DFT results

compound; space group; system; theory; remark; net spin moment [μB/atom]
tetragonal Hf2VN3; I4/mmm; lattice parameters set to Hf2ZrN3 values; r²SCAN; -; 0.40
L12 PdFe3; Pm-3m; -; LDA (VWN); -; 2.10
hexagonal manganese(II) telluride; -; +1.6% isotropic strain within the (0001) plane; HSE06; -; 0.00
hedenbergite (CaFeSi2O6); -; ferromagnetic; PBE; -; 0.40
tetragonal La3FeAl2O9; P4/mmm; pressurized to 8 GPa; LDA; doubtful: the k-mesh, or the interpolation on it, may be too coarse; 0.17
orthorhombic LiBiCr4O8; Imm2; -; PBE; -; 0.00
hexagonal Sr4V2O9; P6_3/m; -; PBE+U; -; 0.00
orthorhombic MgCo3Ni3Sn6; Cmm2; +1.6% isotropic strain within the (001) plane; PBE; -; 0.11
monoclinic IrRh2Co3; Cm; +2.25% [010]/[001] shear strain; PBEsol; -; 0.92
tetragonal Ba2SrMn2O6; I4/mmm; -; r²SCAN; -; 0.73
monoclinic FeCo3B4; Pm; [001] axis strained uniaxially by +1.5%; PBE; -; 0.13
monoclinic Na2Ti7Mn2O19; C2/m; -; PBE+U; -; 0.00